First-principles data

compound & space group & system & theory & remark & surface energy σ [J m⁻²] & experiment \\
\hline
titanium dioxide(B) & - & (110) facet, 3.6 Å slab & DFT (PBE) & doubtful: it includes the strain energy of another functional's geometry & 0.49 & TiO2 (rutile, P42/mnm): mean surface energy = 2.2 J/m² (calorimetry) \\
reidite (ZrSiO4) & I41/a & (001) surface, 7.8 Å film & DFT (PBEsol) & - & 1.09 & - \\
ordered InP0.2As0.8 (100) & No. 119 & 8.7 Å slab & SevenNet-l3i5 (machine-learned potential) & - & 0.45 & - \\
W2CoPtP2 & Pmn21 & (100) surface, 4.0 Å film & DFT (PBEsol) & doubtful: it includes the strain energy of another functional's geometry & 2.19 & - \\